Calculated properties

crystal & case & method & remark & result \\
\hline
reaction Mo(PhEt)* + O* → Mo(cyclo[C(CHCH3)CHCHCHCHCH])* + OH* on Mo(321) & PhEt: ethylbenzene & harmonic transition-state theory on r2SCAN+rVV10//rev-vdW-DF2 & the same calculation in rev-vdW-DF2 missed its lab check on barriers & log10 of the forward rate constant in s⁻¹ at 200 °C, per site at unit coverages -4.5; log10 of the forward rate constant in s⁻¹ at 300 °C, per site at unit coverages -1.4; log10 of the forward rate constant in s⁻¹ at 400 °C, per site at unit coverages 0.8; log10 of the reverse rate constant in s⁻¹ at 300 °C, per site at unit coverages 0.8 \\
cyclo[C(C(C)(CH$_{2}$))CCHC(CH$_{2}$)CHCH]* + O* → cyclo[C(C(C)(CH$_{2}$))CCC(CH$_{2}$)CHCH]* + OH* on Ru(10$\bar{1}$5) & - & harmonic transition-state theory on optB88-vdW//rev-vdW-DF2 & the same calculation in rev-vdW-DF2 missed its lab check on barriers; a lower minimum lies just before the saddle & log10 of the forward rate constant in s⁻¹ at 200 °C, per site at unit coverages -1.9; log10 of the forward rate constant in s⁻¹ at 300 °C, per site at unit coverages 0.8; log10 of the forward rate constant in s⁻¹ at 400 °C, per site at unit coverages 2.7 \\